Formula; Symmetry; Theory; Remark; Energy of mixing from Ti4N and V4N in the Pm-3m structure [meV/atom]
NTiV3; #123; GGA-PBEsol; doubtful: the cell and its end members may not have kept one structure; -0.981
NTi2V2; #123; PET-OMAD-S (machine-learned potential); doubtful: the cell and its end members may not have kept one structure; 17.13